Calculated properties

r2SCAN predicts that NiAuSn2 (space group P-3m1) (on the lattice of PtAuSn2) has a D(E) averaged from about 0.2 eV below to about 0.2 eV above EF of 0.469 states/eV per atom and an average vF of 7.154 10⁵ m/s.

r2SCAN predicts that Cu2MnN2 (space group P-3m1) has a D(E) averaged from about 0.2 eV below to about 0.2 eV above EF of 0.218 states/eV per atom, a spin polarization P close to the Fermi level of 44.43 % and a largest local magnetic moment (spin contribution) of 2.573 μ_B.

optB88-vdW predicts that LaIrP (space group I41md) (-1.5% biaxial strain in the (110) plane) has a D(E) averaged from about 0.2 eV below to about 0.2 eV above EF of 0.652 states/eV per atom.

PBE+D3(BJ) gives TaPtS2Se2 (space group P-3m1) (+1% equibiaxial strain in (0001), other strain components zero) a D(E) averaged from about 0.2 eV below to about 0.2 eV above EF of 0.346 states/eV per atom, an E_strained − E_unstrained of 2.408 meV per atom and a mean in-plane stress (negative in compression) of 2.029 GPa.

r2SCAN gives δ-zirconium dihydride a D(E) averaged from about 0.2 eV below to about 0.2 eV above EF of 0.442 states/eV per atom and an average vF of 2.655 10⁵ m/s.

WC gives NbTaN2 (space group P-6m2) a D(E) averaged from about 0.2 eV below to about 0.2 eV above EF of 0.186 states/eV per atom and an average vF of 4.684 10⁵ m/s.

r2SCAN gives Na2Ti2Sb2O (space group I4/mmm) a D(E) averaged from about 0.2 eV below to about 0.2 eV above EF of 0.323 states/eV per atom, a spin polarization P close to the Fermi level of 34.25 % and a largest local magnetic moment (spin contribution) of 0.677 μ_B.

PBE predicts that the Cu-Al compound CuAl4 (space group I4/mmm) has a D(E) averaged from about 0.2 eV below to about 0.2 eV above EF of 0.338 states/eV per atom.

RPBE predicts that the potassium titanium tantalum oxide KTi2TaO6 (space group P4mm) (remark: not the ground state) has a D(E) averaged from about 0.2 eV below to about 0.2 eV above EF of 0.239 states/eV per atom, a spin polarization P close to the Fermi level of 64.65 % and a largest local magnetic moment (spin contribution) of 1.048 μ_B.

PBEsol predicts that Ti4HfCN4 (space group R3m) (-2.25% equibiaxial strain in (0001), other strain components zero) has a D(E) averaged from about 0.2 eV below to about 0.2 eV above EF of 0.336 states/eV per atom, an E_strained − E_unstrained of 22.02 meV per atom and a mean in-plane stress (negative in compression) of -16.51 GPa.

PBEsol predicts that Pd3Ni3GeSi2 (space group P-6) (pressurized to 16 GPa) has a D(E) averaged from about 0.2 eV below to about 0.2 eV above EF of 0.224 states/eV per atom.

r²SCAN+rVV10 predicts that tantalum phosphide (space group P-6m2) has a D(E) averaged from about 0.2 eV below to about 0.2 eV above EF of 0.138 states/eV per atom.